First-principles data

DFT (PBEsol) gives YIn2Cu3O6 [C2/m, no. 12] an alloy formation enthalpy from the R-3m parent compounds YCuO2 and InCuO2 of 22.56 meV atom⁻¹.